Simulation summary

[HSE06] indium- and gadolinium-codoped wurtzite AlN, with 8.33% and 8.33% of cation sites occupied, respectively, zero pressure, one Al40In4Gd4N48 SQS, single-domain state (remark: not checked against measurements): 33 component of the piezoelectric stress tensor e = 1.49 C/m2, 31 component of the piezoelectric stress tensor e = -0.60 C/m2, 15 component of the piezoelectric stress tensor e = -0.37 C/m2, e31,f piezoelectric coefficient of a substrate-clamped film = -1.11 C/m2
[r²SCAN] polar Pca2₁ phase of Hf0.5Zr0.5O2 with 12.5 cat.% Ta and N on 6.25% of anion sites, no applied stress, random alloy modelled by one Hf14Zr14Ta4O60N4 SQS, single-domain, axis convention: 1 the longest axis, 3 parallel to P on the fluorite-referenced branch (remark: not checked against measurements): 33 component of the piezoelectric stress tensor e = -1.21 C/m2, 31 component of the piezoelectric stress tensor e = -2.27 C/m2, 32 component of the piezoelectric stress tensor e = -1.74 C/m2, 15 component of the piezoelectric stress tensor e = -0.41 C/m2, 24 component of the piezoelectric stress tensor e = 0.73 C/m2
[r2SCAN+rVV10] w-ZnS:Cd with Cd at 8.33% of cation sites, zero pressure, one Zn44Cd4S48 SQS, single-domain state (remark: not checked against measurements): 33 component of the piezoelectric stress tensor e = 0.24 C/m2, 31 component of the piezoelectric stress tensor e = -0.18 C/m2, 15 component of the piezoelectric stress tensor e = -0.14 C/m2, e31,f piezoelectric coefficient of a substrate-clamped film = -0.26 C/m2
[r2SCAN+rVV10] polar Pca2₁ phase of ZrO2 with 6.25 cat.% Sc and H on 3.12% of anion sites, no applied stress, random alloy modelled by one Zr30Sc2O62H2 SQS, single-domain, axis convention: 1 the longest axis, 3 parallel to P on the fluorite-referenced branch (remark: not checked against measurements): 33 component of the piezoelectric stress tensor e = -1.46 C/m2, 31 component of the piezoelectric stress tensor e = -1.52 C/m2, 32 component of the piezoelectric stress tensor e = -1.79 C/m2, 15 component of the piezoelectric stress tensor e = -0.24 C/m2, 24 component of the piezoelectric stress tensor e = 0.64 C/m2
[r²SCAN] polar orthorhombic (Pca21) Hf0.5Zr0.5O2 with Zn on 3.12% of the cation sites and W on 3.12% of the cation sites, no applied stress, random alloy modelled by one Hf15Zr15ZnWO64 SQS, single-domain, axis convention: 1 the longest axis, 3 parallel to P on the fluorite-referenced branch (remark: not checked against measurements): 33 component of the piezoelectric stress tensor e = -1.58 C/m2, 31 component of the piezoelectric stress tensor e = -2.60 C/m2, 32 component of the piezoelectric stress tensor e = -1.85 C/m2, 15 component of the piezoelectric stress tensor e = -0.40 C/m2, 24 component of the piezoelectric stress tensor e = 0.62 C/m2
[r²SCAN] polar orthorhombic (Pca21) HfO2 with Y on 6.25% of the cation sites and W on 3.12% of the cation sites, no applied stress, random alloy modelled by one Hf29Y2WO64 SQS, single-domain, axis convention: 1 the longest axis, 3 parallel to P on the fluorite-referenced branch (remark: not checked against measurements): 33 component of the piezoelectric stress tensor e = -1.36 C/m2, 31 component of the piezoelectric stress tensor e = -2.07 C/m2, 32 component of the piezoelectric stress tensor e = -1.55 C/m2, 15 component of the piezoelectric stress tensor e = -0.31 C/m2, 24 component of the piezoelectric stress tensor e = 0.63 C/m2
[HSE06] w-ZnO:Co with Co at 16.7% of cation sites, zero pressure, one Zn40Co8O48 SQS, single-domain state (remark: not checked against measurements; an electronic state is unsure): 33 component of the piezoelectric stress tensor e = 1.11 C/m2, 31 component of the piezoelectric stress tensor e = -0.53 C/m2, 15 component of the piezoelectric stress tensor e = -0.41 C/m2, e31,f piezoelectric coefficient of a substrate-clamped film = -1.08 C/m2
[LDA] Y,Gd-codoped polar orthorhombic (Pca2_1) ZrO2 with Y on 3.12% and Gd on 3.12% of the cation sites and compensating vacancies on 1.56% of the O sites, no applied stress, random alloy modelled by one Zr30YGdO63 SQS, single-domain, axis convention: 1 the longest axis, 3 parallel to P on the fluorite-referenced branch (remark: not checked against measurements): 33 component of the piezoelectric stress tensor e = -1.70 C/m2, 31 component of the piezoelectric stress tensor e = -0.78 C/m2, 32 component of the piezoelectric stress tensor e = -1.66 C/m2, 15 component of the piezoelectric stress tensor e = -0.09 C/m2, 24 component of the piezoelectric stress tensor e = 0.76 C/m2